Simulation summary

r²SCAN gives an In atom (bonded to 5 O; to 6 O without the defect; 2.50 Å from the defect) at an O vacancy (charge +2; the missing O was bonded to 2 In, 1 Ga and 1 Zn; nearest metals Zn at 2.2 Å, Ga at 2.3 Å, In at 2.5 Å, In at 2.5 Å and Ga at 3.2 Å) in amorphous In-Ga-Zn oxide (In:Ga:Zn = 4:1:1) (remark: such values missed their lab check, which had only other elements; a learned potential made the glass; includes a lasting rearrangement of the glass) a ¹¹⁵In quadrupole coupling C_Q (eQV_zz/h) of 177 MHz and a quadrupolar asymmetry of 0.62. r²SCAN predicts that an In atom (bonded to 5 O and 1 H; to 5 O without the defect; 2.10 Å from the defect) at two interstitial H from a split H2 (charge 0; as one H on metal and a hydroxyl; the metals nearest to either H are Zn at 1.7 Å, In at 2.1 Å, Zn at 2.5 Å, Zn at 2.5 Å and In at 2.7 Å) in amorphous InGaZnO4 quenched at 270 K/ps (remark: such values missed their lab check, which had only other elements; a learned potential made the glass) has a ¹¹⁵In quadrupole coupling C_Q (eQV_zz/h) of 195 MHz and a quadrupolar asymmetry of 0.81. LAK on r2SCAN geometries gives an In atom (bonded to 4 O and 1 H; to 4 O without the defect; 1.96 Å from the defect) at interstitial H (charge -1; as H on metal; nearest metals In at 1.9 Å, In at 2.0 Å, In at 3.0 Å, Zn at 3.5 Å and Zn at 3.6 Å) in amorphous In-Ga-Zn oxide (In:Ga:Zn = 2:1:3) (remark: such values missed their lab check, which had only other elements; a learned potential made the glass; usually not the lowest form at this charge; includes a lasting rearrangement of the glass) a ¹¹⁵In quadrupole coupling C_Q (eQV_zz/h) of -174 MHz. LAK on r2SCAN geometries gives an In atom (bonded to 7 O; to 6 O without the defect; 2.65 Å from the defect) at interstitial H (charge +1; as a hydroxyl; nearest metals Ga at 2.3 Å, In at 2.7 Å, Ga at 3.1 Å, In at 3.3 Å and Ga at 3.3 Å) in amorphous In-Ga-O with In:Ga = 1:2 (remark: such values missed their lab check, which had only other elements; a learned potential made the glass) a ¹¹⁵In quadrupole coupling C_Q (eQV_zz/h) of 238 MHz. LAK on r2SCAN geometries gives an In atom (bonded to 5 O at 2.09 to 2.19 Å) in In-Ga-Zn oxide (amorphous, 1:2:1 metal atomic ratio) (defect-free, quenched sample 8) (remark: such values missed their lab check, which had only other elements; a learned potential made the glass) a ¹¹⁵In quadrupole coupling C_Q (eQV_zz/h) of 248 MHz. LAK on r2SCAN geometries gives an In atom (bonded to 5 O; 3.52 Å from the defect) at interstitial H (charge -1; as a hydroxyl; nearest metals Ga at 2.5 Å, In at 2.6 Å, In at 2.6 Å, Ga at 2.6 Å and In at 3.1 Å) in In-Ga-Zn oxide (amorphous, 3:1:1 metal atomic ratio) (remark: such values missed their lab check, which had only other elements; a learned potential made the glass; metals trap two of the electrons, and in HSE06 such forms are almost never as stable as charge +1) a ¹¹⁵In quadrupole coupling C_Q (eQV_zz/h) of 234 MHz. r²SCAN predicts that an In atom (bonded to 5 O; 2.98 Å from the defect) at an O vacancy with one H 3.6 Å away (charge -1; as H on metal; the missing O was bonded to 3 In and 1 Ga; the metals nearest to the vacant site are Ga at 1.3 Å, In at 1.7 Å, In at 2.6 Å, In at 2.6 Å and In at 3.7 Å) in amorphous In-Ga-O with In:Ga = 3:1 (remark: such values missed their lab check, which had only other elements; a learned potential made the glass; metals trap two of the electrons, and in HSE06 such forms are almost never as stable as charge +1) has a ¹¹⁵In quadrupole coupling C_Q (eQV_zz/h) of 373 MHz and a quadrupolar asymmetry of 0.41. LAK on r2SCAN geometries predicts that an In atom (bonded to 5 O; 3.88 Å from the defect) at an O vacancy with one H 2.8 Å away (charge -1; as H on metal; the missing O was bonded to 4 In; the metals nearest to the vacant site are In at 1.7 Å, In at 2.0 Å, In at 2.2 Å, In at 2.4 Å and Ga at 3.4 Å) in In-Ga-Zn oxide (amorphous, 3:2:1 metal atomic ratio) (remark: such values missed their lab check, which had only other elements; a learned potential made the glass; it may ionize in a larger cell; metals trap two of the electrons, and in HSE06 such forms are almost never as stable as charge +1) has a ¹¹⁵In quadrupole coupling C_Q (eQV_zz/h) of 236 MHz. LAK on r2SCAN geometries gives an In atom (bonded to 5 O at 2.08 to 2.29 Å) in amorphous In-Zn-O with In:Zn = 2:1 (defect-free, quenched sample 4) (remark: such values missed their lab check, which had only other elements; a learned potential made the glass) a ¹¹⁵In quadrupole coupling C_Q (eQV_zz/h) of -276 MHz. LAK on r2SCAN geometries gives an In atom (bonded to 5 O and 1 H; to 6 O without the defect; 2.08 Å from the defect) at interstitial H (charge -1; as H on metal; nearest metals Ga at 1.6 Å, In at 2.1 Å, Ga at 3.0 Å, Ga at 3.0 Å and Ga at 3.3 Å) in amorphous In-Ga-O with In:Ga = 1:5 (remark: such values missed their lab check, which had only other elements; a learned potential made the glass; usually not the lowest form at this charge) a ¹¹⁵In quadrupole coupling C_Q (eQV_zz/h) of -204 MHz. LAK on r2SCAN geometries predicts that an In atom (bonded to 6 O at 2.07 to 2.24 Å) in amorphous In-Ga-O with In:Ga = 2:1 (defect-free, quenched sample 4) (remark: such values missed their lab check, which had only other elements; a learned potential made the glass) has a ¹¹⁵In quadrupole coupling C_Q (eQV_zz/h) of 210 MHz. LAK on r2SCAN geometries predicts that an In atom (neighbours O at 2.02, 2.05, 2.06 and 2.10 Å; nearest metal In at 3.20 Å; 2.22 Å from the defect) at an O vacancy (charge +2; the missing O was bonded to 3 In; nearest metals In at 2.2 Å, In at 2.4 Å, In at 2.6 Å, In at 3.0 Å and In at 3.4 Å) in amorphous In2O3 (remark: such values missed their lab check, which had only other elements; a learned potential made the glass) has a ¹¹⁵In quadrupole coupling C_Q (eQV_zz/h) of -202 MHz and a quadrupolar asymmetry of 0.78. LAK on r2SCAN geometries predicts that an In atom (bonded to 5 O at 2.08 to 2.25 Å) in amorphous In-Zn-O with In:Zn = 1:2 (defect-free, quenched sample 5) (remark: such values missed their lab check, which had only other elements; a learned potential made the glass) has a ¹¹⁵In quadrupole coupling C_Q (eQV_zz/h) of 243 MHz. HSE06 on r2SCAN geometries predicts that an In atom (bonded to 5 O and 1 H; to 6 O without the defect; 2.02 Å from the defect) at an O vacancy with one H 3.2 Å away (charge -1; as H on metal; the missing O was bonded to 3 In and 1 Ga; the metals nearest to the vacant site are Ga at 1.7 Å, In at 1.8 Å, In at 2.5 Å, Ga at 3.6 Å and Ga at 3.7 Å) in amorphous In-Ga-O with In:Ga = 1:1 (remark: such values missed their lab check, which had only other elements; a learned potential made the glass; metals trap two of the electrons, and in HSE06 such forms are almost never as stable as charge +1) has a ¹¹⁵In quadrupole coupling C_Q (eQV_zz/h) of -271 MHz. LAK on r2SCAN geometries predicts that an In atom (with a share of the trapped electrons; neighbours O at 2.13, 2.15, 2.23 and 2.28 Å; nearest metal Zn at 2.61 Å; 4.44 Å from the defect) at interstitial H (charge -1; as a hydroxyl; nearest metals Zn at 2.3 Å, In at 2.5 Å, Zn at 2.5 Å, Zn at 2.7 Å and In at 3.0 Å) in amorphous In-Zn-O with In:Zn = 1:1 (remark: such values missed their lab check, which had only other elements; a learned potential made the glass; it may ionize in a larger cell; metals trap two of the electrons, and in HSE06 such forms are almost never as stable as charge +1; includes a lasting rearrangement of the glass) has a ¹¹⁵In quadrupole coupling C_Q (eQV_zz/h) of 267 MHz and a quadrupolar asymmetry of 0.73. LAK on r2SCAN geometries gives an In atom (bonded to 6 O at 2.17 to 2.49 Å) in amorphous In-Zn-O with In:Zn = 5:1 (defect-free, quenched sample 3) (remark: such values missed their lab check, which had only other elements; a learned potential made the glass) a ¹¹⁵In quadrupole coupling C_Q (eQV_zz/h) of 201 MHz. HSE06 on r2SCAN geometries predicts that an In atom (bonded to 6 O; 3.72 Å from the defect) at an O vacancy (charge +2; the missing O was bonded to 4 In; nearest metals In at 2.3 Å, In at 2.5 Å, In at 2.5 Å, In at 3.1 Å and In at 3.6 Å) in amorphous In-Ga-Zn oxide (In:Ga:Zn = 10:1:1) (remark: such values missed their lab check, which had only other elements; a learned potential made the glass; the sign means little, as η is near 1) has a ¹¹⁵In quadrupole coupling C_Q (eQV_zz/h) of 307 MHz. r²SCAN gives an In atom (with a share of the trapped electrons; neighbours O at 2.18, 2.20, 2.28, 2.45 and 2.45 Å; nearest metal Ga at 2.65 Å; 4.14 Å from the defect) at interstitial H (charge -1; as a hydroxyl; nearest metals Ga at 2.4 Å, Zn at 2.6 Å, In at 2.8 Å, Ga at 3.0 Å and Ga at 3.1 Å) in amorphous In-Ga-Zn oxide (In:Ga:Zn = 2:3:1) (remark: such values missed their lab check, which had only other elements; a learned potential made the glass; metals trap two of the electrons, and in HSE06 such forms are almost never as stable as charge +1; includes a lasting rearrangement of the glass) a ¹¹⁵In quadrupole coupling C_Q (eQV_zz/h) of -353 MHz and a quadrupolar asymmetry of 0.39. HSE06 on r2SCAN geometries gives an In atom (bonded to 6 O; 3.97 Å from the defect) at interstitial H (charge -1; as H on metal; nearest metals Zn at 1.7 Å, Zn at 1.9 Å, In at 2.3 Å, Zn at 2.5 Å and Zn at 3.1 Å) in In-Ga-Zn oxide (amorphous, 5:1:6 metal atomic ratio) (remark: such values missed their lab check, which had only other elements; a learned potential made the glass; usually not the lowest form at this charge; includes a lasting rearrangement of the glass) a ¹¹⁵In quadrupole coupling C_Q (eQV_zz/h) of 160 MHz. r²SCAN predicts that an In atom (bonded to 5 O; 2.75 Å from the defect) at interstitial H (charge -1; as H on metal; nearest metals Zn at 1.7 Å, In at 2.0 Å, In at 2.8 Å, Zn at 3.1 Å and Ga at 3.4 Å) in In-Ga-Zn oxide (amorphous, 1:1:2 metal atomic ratio) (remark: such values missed their lab check, which had only other elements; a learned potential made the glass; usually not the lowest form at this charge; the sign means little, as η is near 1) has a ¹¹⁵In quadrupole coupling C_Q (eQV_zz/h) of -210 MHz and a quadrupolar asymmetry of 0.90.